DFT results

HLE16 predicts that tetragonal SrCu<sub>2</sub>O<sub>2</sub> (space group I4<sub>1</sub>/amd, #141) (+2% biaxial strain parallel to (100)) has a theoretical direct band gap of 2.270 eV. Experimentally, unstrained SrCu2O2 (I41/amd) has a band gap of 3.3 eV (298 K).

HSEsol gives tetragonal K<sub>2</sub>TiBr<sub>6</sub> (space group I4/m, #87) (remark: doubtful) a conduction-band effective mass of 2.18 m_0.